DFT results

With MACE-MPA-0 (machine-learned potential), we obtain for the orthorhombic SrSiO₃ (010) surface [Pna2₁] (16.9 Å thin film) an E_surf of 0.66 J/m2. Calculations on the anticotunnite Mg₂Si (010) surface (8.3 Å thin film) with PBEsol yield a near-Fermi-level density of states (DOS, window half-width ≈ 0.2 eV) of 0.119 states/eV per atom.